First-principles data

compound  symmetry  system  method  result
Eu0.75Bi0.25VO4  I41/amd  randomly substituted solid solution  r²SCAN  mixing energy 0.4 meV/atom; interaction parameter 0.013 eV per shared site; net spin moment 0.75 μB/atom; density 5.55 g/cm³; volume above Vegard's law 0.0 %
La5Ir4Sn10  P4/mbm  (100) surface, ending in half a plane of Sn over Sn and La  r²SCAN  work function 3.57 eV